DFT results

Calculations on the (110) surface of Rh2NiGe (Fm-3m) (4.2 Å film) with HSE06 (remark: doubtful: the cells may be in different spin or electronic states, so their differences needn't come from the stated change) yield a D(E) averaged from about 0.2 eV below to about 0.2 eV above EF of 0.251 states/eV per atom, an electron spin polarization in an energy window around EF of 19.37 % and a maximum site-projected spin moment of 1.434 μB.
With HSE06, we obtain for a (110)-oriented film of Hf₂Pt₃Pd (thickness ≈ 7 Å, Au substituted for the outermost Pd) (remark: doubtful) a D(E) averaged from about 0.2 eV below to about 0.2 eV above EF of 0.350 states/eV per atom.
With vdW-DF-cx, we obtain for Sr₂Ir₂Si (C2/c, #15) a D(E) averaged from about 0.2 eV below to about 0.2 eV above EF of 0.356 states/eV per atom.
Calculations on Pd₃Au₄Cu (010) (C2/m, #12) (d_slab = 4.0 Å) with HISS yield a D(E) averaged from about 0.2 eV below to about 0.2 eV above EF of 0.409 states/eV per atom.
With HSE06, we obtain for LaAg₂Zn (11-20) (R-3m, #166) (d_slab = 4.6 Å) a D(E) averaged from about 0.2 eV below to about 0.2 eV above EF of 0.769 states/eV per atom.
With r2SCAN, we obtain for the (010) surface of TiCoNi4Al4 (Cm) (4.1 Å film) a D(E) averaged from about 0.2 eV below to about 0.2 eV above EF of 0.694 states/eV per atom.
Calculations on CrSi2-type niobium digermanide (0001) (d_slab = 11.3 Å) with r2SCAN yield a D(E) averaged from about 0.2 eV below to about 0.2 eV above EF of 0.683 states/eV per atom.
With r2SCAN, we obtain for a (110)-oriented film of Sr₃CaZn₂ (thickness ≈ 8 Å, Cd substituted for the outermost Ca) a D(E) averaged from about 0.2 eV below to about 0.2 eV above EF of 0.874 states/eV per atom.
With MS-PBEl, we obtain for NbPtGe (P-6m2, #187) a D(E) averaged from about 0.2 eV below to about 0.2 eV above EF of 0.691 states/eV per atom and an average Fermi velocity of 3.712 10⁵ m/s.
With PBEsol, we obtain for Hf₃Cr₂N₅ (I4/mmm, #139) a D(E) averaged from about 0.2 eV below to about 0.2 eV above EF of 0.376 states/eV per atom, an electron spin polarization in an energy window around EF of 5.44 %, an isotropic shear modulus μ (Hill approximation) of 156.3 GPa, a Young's modulus (Voigt–Reuss–Hill average) of 388.0 GPa, a C11 of 460.9 GPa and a C12 of 159.5 GPa.
Calculations on BaFeRhP₂ (I-4m2, #119) with r2SCAN yield a D(E) averaged from about 0.2 eV below to about 0.2 eV above EF of 0.364 states/eV per atom.
Calculations on Ir₃Ni (P4/mmm, #123) with r2SCAN+rVV10 yield a D(E) averaged from about 0.2 eV below to about 0.2 eV above EF of 0.952 states/eV per atom and an average Fermi velocity of 4.660 10⁵ m/s.
With SG4, we obtain for Be₆NiZn (11-20) (R-3m, #166) (d_slab = 7.3 Å) a D(E) averaged from about 0.2 eV below to about 0.2 eV above EF of 0.277 states/eV per atom.
Calculations on the (110) surface of RuCo2Al (Fm-3m) (8.2 Å film) with PBEsol yield a D(E) averaged from about 0.2 eV below to about 0.2 eV above EF of 0.834 states/eV per atom, an electron spin polarization in an energy window around EF of -12.90 % and a maximum site-projected spin moment of 1.458 μB.
With r2SCAN, we obtain for Fe2Co2Ge (R-3m) a D(E) averaged from about 0.2 eV below to about 0.2 eV above EF of 0.473 states/eV per atom, an electron spin polarization in an energy window around EF of -27.85 % and a maximum site-projected spin moment of 2.877 μB.
Calculations on ε1-Cu3Ge (Pmmn) with r2SCAN yield a D(E) averaged from about 0.2 eV below to about 0.2 eV above EF of 0.267 states/eV per atom.
Calculations on CoNiZnGe (F-43m, #216) with HSE06 yield a D(E) averaged from about 0.2 eV below to about 0.2 eV above EF of 0.206 states/eV per atom, an electron spin polarization in an energy window around EF of 6.93 % and a maximum site-projected spin moment of 1.647 μB.
With r2SCAN, we obtain for Sc₃Hf₂ZrN₆ (010) (C2/m, #12) (d_slab = 9.5 Å) a D(E) averaged from about 0.2 eV below to about 0.2 eV above EF of 0.474 states/eV per atom.
Calculations on In₃Sn (111) (Pm-3m, #221) (d_slab = 5.4 Å) with LDA (remark: doubtful) yield a D(E) averaged from about 0.2 eV below to about 0.2 eV above EF of 0.413 states/eV per atom.
With PBEsol, we obtain for a (10-10) slab of kotulskite (palladium monotelluride) (P6₃/mmc, #194) (d_slab = 7.2 Å) a D(E) averaged from about 0.2 eV below to about 0.2 eV above EF of 0.543 states/eV per atom.
Calculations on CaRuNiSi₂ (I-4m2, #119) with PBEsol yield a D(E) averaged from about 0.2 eV below to about 0.2 eV above EF of 0.373 states/eV per atom, an isotropic shear modulus μ (Hill approximation) of 79.55 GPa, a Young's modulus (Voigt–Reuss–Hill average) of 197.6 GPa, a C11 of 227.5 GPa, a C12 of 97.13 GPa and a C13 of 77.29 GPa.
Calculations on MgScS₂ (R-3m, #166) with WC yield a D(E) averaged from about 0.2 eV below to about 0.2 eV above EF of 0.431 states/eV per atom and an average Fermi velocity of 4.533 10⁵ m/s.
With r2SCAN, we obtain for the (110) surface of Ti4Ru5Ga (P4/mmm) (8.6 Å film) a D(E) averaged from about 0.2 eV below to about 0.2 eV above EF of 0.659 states/eV per atom.
With BEEF-vdW, we obtain for CoAuIn₃ (P3m1, #156) a D(E) averaged from about 0.2 eV below to about 0.2 eV above EF of 0.342 states/eV per atom.
With WC, we obtain for MnFeAl₄ (P4/mmm, #123) a D(E) averaged from about 0.2 eV below to about 0.2 eV above EF of 0.369 states/eV per atom, an electron spin polarization in an energy window around EF of -73.91 % and a maximum site-projected spin moment of 1.034 μB.
With rev-vdW-DF2, we obtain for CaPd₂Au₄ (101) (I4/mmm, #139) (d_slab = 12.7 Å) (remark: doubtful) a D(E) averaged from about 0.2 eV below to about 0.2 eV above EF of 0.335 states/eV per atom.
Calculations on CaPdCuGa (11-20) (R3m, #160) (d_slab = 12.8 Å) with r2SCAN yield a D(E) averaged from about 0.2 eV below to about 0.2 eV above EF of 0.498 states/eV per atom.
With HISS+SOC, we obtain for a (110)-oriented film of RuPtP (thickness ≈ 8 Å, Au substituted for the outermost Pt) a D(E) averaged from about 0.2 eV below to about 0.2 eV above EF of 0.346 states/eV per atom.
With LDA, we obtain for MgMnCu₂S₄ (100) (I-42m, #121) (d_slab = 13.3 Å) a D(E) averaged from about 0.2 eV below to about 0.2 eV above EF of 0.301 states/eV per atom, an electron spin polarization in an energy window around EF of 98.97 % and a maximum site-projected spin moment of 3.940 μB.
Calculations on YGe (Pnma, #62) with TM yield a D(E) averaged from about 0.2 eV below to about 0.2 eV above EF of 0.455 states/eV per atom.
With HSE06, we obtain for VRh₅ (010) (Cmmm, #65) (d_slab = 11.2 Å) a D(E) averaged from about 0.2 eV below to about 0.2 eV above EF of 0.637 states/eV per atom.
Calculations on hcp tin (11-20) (d_slab = 11.8 Å) with HSE06 (remark: doubtful) yield a D(E) averaged from about 0.2 eV below to about 0.2 eV above EF of 0.501 states/eV per atom.